Calculated properties

We ran PW6B95-D3(BJ)//ωB97X-D3(BJ) on the ligand-exchange pathway from MoO2Cl2 + In(CH3)3 to MoO2(CH3)Cl + In(CH3)2Cl in the gas phase (remark: not checked against measurements; DFT didn't confirm the whole path; part of the path wasn't followed, so the barrier may be higher) and found that its transition-state enthalpy at 298 K (relative to the separated reactants, singlet path) is -9.3 kJ/mol.
When the gas-phase addition CrO2Cl2 + NH3 → Cr(NH2O)(OH)Cl2 is calculated with r²SCAN-D4//ωB97X-D3(BJ) (remark: not checked against measurements; spin-contaminated; part of the path wasn't followed, so the barrier may be higher; one step's saddle wasn't found in DFT), the transition-state enthalpy at 298 K (relative to the separated reactants, singlet path, step 1 of 2) is 100.3 kJ/mol.